Calculated properties

At the PBEsol level, cubic NiGaP [F-43m] shows a C44 of 43.38 GPa, an isotropic Poisson ratio (VRH) of 0.392, a longitudinal sound speed in the polycrystalline material of 5.338 km/s, a transverse elastic wave velocity in the polycrystal of 2.247 km/s and a ΘD (elastic) of 315.2 K. According to PET-OMat-S (machine-learned potential), tetragonal Hf3TaC2N2 [P4/mmm] has a C44 of 130.8 GPa, an isotropic Poisson ratio (VRH) of 0.242, a longitudinal sound speed in the polycrystalline material of 5.968 km/s, a transverse elastic wave velocity in the polycrystal of 3.482 km/s and a ΘD (elastic) of 505.4 K.